First-principles data

* gaseous InMe(OSiMe3), name: methyl(trimethylsiloxo)indium: binary-encounter-Bethe (BEB) theory on G0W0 levels//ωB97X-D3(BJ) (remark: not checked against measurements) total ionisation cross section σ_ion for 8 eV electrons 0.0373 Å², total ionisation cross section σ_ion for 10 eV electrons 0.334 Å², total ionisation cross section σ_ion for 12 eV electrons 1.23 Å², total ionisation cross section σ_ion for 15 eV electrons 3.67 Å², total ionisation cross section σ_ion for 20 eV electrons 8.92 Å², total ionisation cross section σ_ion for 30 eV electrons 16.1 Å²
* monoclinic ZrO2 (space group P21/c), Nb on Zr's site, charge -1, spin 1, about C1 symmetry, nucleus: O with 3 Zr at 2.13 to 2.24 Å and 1 Nb at 2.21 Å, 2.21 Å from the atom with the most spin: HSE06 hybrid DFT a_iso(¹⁷O) 0.65 MHz, ¹⁷O anisotropic HFCC A_aniso (A∥ = A_iso + 2A_aniso) -2.24 MHz, nuclear quadrupole coupling constant of ¹⁷O -0.88 MHz, EFG asymmetry parameter η 0.49, Voronoi atomic spin population ρ 0.058 electrons, p-orbital spin population in the atom's PAW sphere 0.010 electrons
* CoCp(CO)2 adsorbed on Si-terminated CoSi2(111) precovered with 2.0 (Cp) per nm², periodic surface cell of 1.49 square nanometres: optB88-vdW//rev-vdW-DF2 (remark: the same calculation in rev-vdW-DF2 missed its lab check on clean surfaces; the search may have missed a lower arrangement of the layer) E_ads (negative if bound) -1.36 eV, change in E_ads with respect to the pristine surface (positive = less strongly bound) -0.03 eV
* bare monoclinic HfO2(-111), band of the umbrella of CH3 bonded to N (mixed with the antisymmetric deformation of CH3 bonded to Si; 4 modes per cell) at the reacting site after the step SiMe2(NMe2)2 → SiMe2(NMe2)* + NMe2*, 1.3 nm² cell: DFT (PBEsol) (remark: not checked against measurements; the product may have lower forms; rough, from few k-points) in-plane IR intensity per cell (x + y) 11 km/mol
* amorphous mixed oxide of indium, gallium and zinc in the atomic proportions 1:3:6, Ga atom (bonded to 4 O; 3.90 Å from the defect) at an O vacancy holding one H (charge -1; as H on metal; the missing O was bonded to 1 In, 1 Ga and 2 Zn; nearest metals Zn at 1.6 Å, Zn at 1.8 Å, Ga at 2.2 Å, In at 2.3 Å and Zn at 2.6 Å): HSE06 on r2SCAN geometries (remark: such values missed their lab check; a learned potential made the glass; it may ionize in a larger cell; metals trap two of the electrons, and in HSE06 such forms are almost never as stable as charge +1) ⁷¹Ga QCC (C_Q) -8.2 MHz
* C (space group Fd-3m), O(C)-O(C) complex, charge state +1, total spin 1/2, point group approx. Cs: DD-PBE0 on HSE06 geometries total net spin on carbon atoms 0.89 electrons, total net spin on oxygen atoms 0.11 electrons
* TaC (space group Fm-3m), P bound to the C vacancy, relative to the defect-free crystal, P adjacent to 6 Ta, PH3 as P source and H2 as by-product, pure C as reservoir for the removed C: RPBE on rescaled r2SCAN geometries (remark: not checked against measurements) solution energy E_sol excluding zero-point energy 2.30 eV, energy of dissolution (r2SCAN ZPVE included) 2.15 eV
* HfZrO4 (space group Pc), Al on Zr's site next to Y on Zr's site, polar orthorhombic phase, Hf and Zr in alternate (001) planes, charge -1, spin 1/2, about C1 symmetry, nucleus: Al with 6 O at 1.91 to 2.01 Å, part of the defect, 1.91 Å from the atom with the most spin: PBEsol on HSE06 geometries (remark: this charge is never the stable one) ²⁷Al nuclear quadrupole coupling constant (NQCC) -4.30 MHz, Voronoi atomic spin population ρ -0.007 electrons